Computed values

crystal, case, functional, remark, In 3d XPS binding energy shift vs. the mean over In atoms in the defect-free film [eV]
"indium gallium oxide (amorphous, 3 In per 1 Ga)", "In atom (neighbours O at 2.02, 2.28, 2.31, 2.35 and 2.55 Å; H at 1.72 Å; nearest metal In at 3.27 Å; 1.72 Å from the defect) at an O vacancy holding one H (charge -1; as H on metal; the missing O was bonded to 3 In and 1 Ga; nearest metals Ga at 1.7 Å, In at 1.9 Å, In at 2.4 Å, In at 2.5 Å and In at 3.6 Å)", HSE06 ΔSCF on r2SCAN geometries, "not checked against measurements; a learned potential made the glass; it may ionize in a larger cell; metals trap two of the electrons, and in HSE06 such forms are almost never as stable as charge +1; without the cell's charged background, about 0.2 eV higher per unit of positive charge", -0.03
"indium zinc oxide (amorphous, 1 In per 2 Zn)", "In atom (with a share of the trapped electrons; neighbours O at 2.16, 2.21, 2.24 and 2.25 Å; nearest metal Zn at 2.88 Å; 3.12 Å from the defect) at interstitial H (charge -1; as a hydroxyl; nearest metals Zn at 2.4 Å, Zn at 2.4 Å, In at 2.6 Å, In at 2.7 Å and Zn at 2.7 Å)", LAK ΔSCF on r2SCAN geometries, "not checked against measurements; a learned potential made the glass; it may ionize in a larger cell; metals trap two of the electrons, and in HSE06 such forms are almost never as stable as charge +1; includes a lasting rearrangement of the glass; without the cell's charged background, about 0.2 eV higher per unit of positive charge", -0.87